Calculated properties

wurtzite-type Al0.67Sc0.33N(0001) capacitor with N-terminated HfN(111) electrodes at zero bias, ordered-alloy slab of 8 cation planes, minority cations forming zigzag chains, NaCl-structure HfN strained to fit the slab, abrupt single-domain approximation, interface where the polarization points out of the slab | r2SCAN+rVV10 (remark: not checked against measurements; an electrode reconstructed) | areal density of contacts from the film's Al to the electrode's Hf: 21.7 per nm² | shortest length of contacts from the film's Al to the electrode's Hf: 3.37 Å | mean length of contacts from the film's Al to the electrode's Hf: 3.42 Å | areal density of contacts from the film's Sc to the electrode's Hf: 10.9 per nm² | shortest length of contacts from the film's Sc to the electrode's Hf: 3.54 Å | mean length of contacts from the film's Sc to the electrode's Hf: 3.58 Å